Computed values

| crystal | symmetry | case | theory | remark | result |
|---|---|---|---|---|---|
| Mn3Ge | Pm-3m, #221 | gold atom occupying a germanium lattice site (Au_{Ge}), 1 in 8 | DFT (LDA) | doubtful: it includes the strain energy of another functional's geometry | energy of substitution 1.2 eV |
| NaCu2H2Se2O10 | C2/m, #12 | neutral oxygen vacancy defect (v_{O}) (site 2 of 4), 34-atom cell, from the pure elements | SevenNet-0+D3(BJ) (machine-learned potential) | - | E_form 0.2 eV |
| AlVO4 | Fd-3m | - | SCAN | doubtful: the cells may differ in a second way, such as a distortion that only some of them made, so their differences needn't come from the stated change | theoretical E_gap 3.3 eV |
| La5RuSn2 | Pbam, #55 | - | DFT-PBEsol | - | volume per atom 30 Å3/atom |
| Ti5CuSb2 | I4/mcm, #140 | hafnium atom occupying a titanium lattice site (Hf_{Ti}) (6-fold site), 10% Hf | hybrid DFT (HSE06) | - | DOS within ~0.4 eV of EF 0.693 states/eV per atom |
| Ru3RhAl4 | P4/mmm, #123 | - | DFT-PBEsol | - | DOS within ~0.2 eV of EF 0.608 states/eV per atom; GH 115.3 GPa; modulus of elasticity (Hill average) 294.2 GPa; elastic tensor component C11 342.1 GPa; elastic tensor component C12 160.2 GPa; elastic tensor component C13 151.9 GPa |
| Sc3IrO | Cmcm, #63 | sulfur atom occupying an oxygen lattice site (S_{O}), 1 in 6 | TM | doubtful: it includes the strain energy of another functional's geometry | energy of substitution 3.3 eV |
| La2PtAl | R3m, #160 | - | DFT (r2SCAN) | - | DOS within ~0.4 eV of EF 0.719 states/eV per atom |
| gahnite (zinc aluminate) | - | - | DFT (r2SCAN) | - | theoretical largest Eg near the Fermi energy 4.776 eV; theoretical HOMO-LUMO gap 4.776 eV |
| BaPt2Al2 | I4/mmm | Pd substituting for Pt, 25% Pd | hybrid DFT (HSE06) | - | DOS within ~0.4 eV of EF 0.409 states/eV per atom |
| Ti3Mo2 | - | (0001) film, about 9 Å thick ({111} on the underlying cubic axes), with Nb for the outermost Ti | HSE12s | - | theoretical E_gap 0.0 eV |
| Mg2Cu3Ge | R-3m | Al substituting for Ge, 1 in 4 | TM | - | DOS within ~0.4 eV of EF 0.259 states/eV per atom |
| TaFe2Al | P4/mmm, #123 | neutral aluminum vacancy defect (v_{Al}), 32-atom cell, from the pure elements | DFT-PBEsol | - | E_form 4.6 eV |
| Zr3CrSe6 | R-3, #148 | - | DFT (r2SCAN) | - | lattice parameter a 6.498 Å; unit-cell edge length c 19.13 Å |
| Pt3AuSb8 | R-3, #148 | - | PET-OMat-S (machine-learned potential) | - | elastic tensor component C44 47.98 GPa; Poisson's ratio (Voigt–Reuss–Hill average) 0.304; polycrystalline P-wave velocity 3.927 km s⁻¹; transverse wave speed cT in a polycrystalline solid 2.083 km s⁻¹; θD from the mean sound velocity 240.0 K |
| L12 TaRh3 | Pm-3m, #221 | tungsten atom occupying a rhodium lattice site (W_{Rh}), 1 in 24 | DFT (r2SCAN) | - | energy of substitution 1.3 eV |
| CuGeO3 | C2/m | sheet, 2 layers | HSE06+D3 | not the ground state | maximum local spin moment 0.739 μB |
| LaPt3B | P4mm, #99 | gold atom occupying a platinum lattice site (Au_{Pt}) (9-fold site), 8.33% Au | DFT-PBEsol | - | DOS within ~0.4 eV of EF 0.338 states/eV per atom |
| HfZrFe4 | F-43m | neutral Hf vacancy, 24-atom cell | DFT (r2SCAN) | - | mean radial shift ⟨Δr⟩ of the defect's first neighbours (negative if inward) -0.035 Å; maximum host-atom displacement Δr_max 0.271 Å |
| Hf4Zr4C4N | C2/m, #12 | - | PET-MAD-S 1.6 (machine-learned potential) | - | GH 105.8 GPa; modulus of elasticity (Hill average) 253.4 GPa; highest Γ-point phonon frequency of the simulation cell 625.0 cm-1; ΔH_mix relative to Hf8C4N (R-3m) and Zr8C4N (R-3m) -2.541 meV per atom; Poisson's ratio (Voigt–Reuss–Hill average) 0.198; polycrystalline P-wave velocity 5.454 km s⁻¹ |
| Pd7SnP2 | Fmmm, #69 | zinc atom occupying a palladium lattice site (Zn_{Pd}) (12-fold site), 1 in 21 | optPBE-vdW | - | energy of substitution 1.0 eV |
| Mg3Y3Zn2Al | P-62m | (10-10) surface, 13.1 Å film | PET-OMat-S (machine-learned potential) | - | surface formation energy 1.1 J m-2 |
| MgCdZnTe3 | Cm, #8 | (010) slab, 8.9 Å film | DFT (r2SCAN) | - | electron affinity 3.3 eV |
| Pt2Cu5 | C2/c | (001) surface, 6.8 Å film | hybrid DFT (HSE06) | - | DOS within ~0.2 eV of EF 0.247 states/eV per atom |